* intermediate formed when ScCl<sub>3</sub> undergoes gas-phase ligand exchange with SiH<sub>2</sub>Cl<sub>2</sub> to yield ScHCl<sub>2</sub> and SiHCl<sub>3</sub>, singlet, both breaking and forming bonds present: ωB97M-V//ωB97X-D3(BJ) (remark: not checked against measurements) enthalpy at 298 K relative to the separated reactants 47.5 kJ/mol
* loss of Br⁻ from SiH<sub>3</sub>Br on gas-phase electron attachment to leave neutral SiH<sub>3</sub>: CCSD(T)//ωB97X-D3(BJ) (remark: not checked against measurements) thermochemical threshold energy at 0 K 0.61 eV
* freestanding (001)-oriented Hf<sub>0.5</sub>Zr<sub>0.5</sub>O<sub>2</sub> thin film 6 cation layers thick, cut from the ferroelectric orthorhombic Pca2_1 phase, alternating hafnium and zirconium planes, polar c axis, 4 H<sub>2</sub>O taken up for every 26 Å² of each face, faces designated by the polarization as cut: one-shot HSE06 on r2SCAN+rVV10 orbitals and geometries (remark: not checked against measurements) energy of the crystal that it was cut from relative to the bulk monoclinic (P21/c) phase 66.7 meV per cation
* reaction IrF<sub>6</sub>(g) + e⁻ → IrF<sub>5</sub>⁺(g) + F(g) + 2e⁻: r2SCAN-D4//ωB97X-D3(BJ) (remark: not checked against measurements) thermochemical threshold energy at 0 K 15.15 eV
* amorphous 4:1:1 indium-gallium-zinc oxide, Ga atom (bonded to 4 O at 1.83 to 1.88 Å), defect-free quenched configuration #1: DFT (r2SCAN) (remark: such values missed their lab check; a learned potential made the glass) quadrupole coupling C_Q of ⁷¹Ga -12.9 MHz, field-gradient asymmetry η 0.26
* amorphous HfO2 with 6.7 OH per nm², reaction Ru(tmm)(CO)3 → Ru(tmm)(CO)2* + CO (Ru(tmm)(CO)3 = tricarbonyl(trimethylenemethane)ruthenium), 1.19 nm² cell: ωB97M-V//r2SCAN+rVV10 (remark: r2SCAN+rVV10 missed its lab check on barriers; one patch of a glass that a learned potential made) activation barrier (from the adsorbed state) 1.64 eV, transition-state energy (relative to the separated reactants) 0.71 eV
* clean amorphous InGaZnO<sub>4</sub> surface, surface Zn atom (bonded to 4 O; 1.8 Å below the adsorbate-free surface's top heavy atom) beside intact adsorbed RuCp2, surface coverage 0.86 nm⁻²: r2SCAN+rVV10 (remark: one small patch, and a learned potential made the glass; a bond of the surface opens) shortest bond length Zn-O 1.88 Å, longest bond length Zn-O 2.23 Å
* SiIN(CH<sub>3</sub>)<sub>2</sub> on Si-terminated NbSi<sub>2</sub>(10-12): optB88-vdW//rev-vdW-DF2 (remark: the same calculation in rev-vdW-DF2 missed its lab check) formation energy (against CH4(g), NH3(g), SiH4(g), HI(g) and H2(g)) -0.79 eV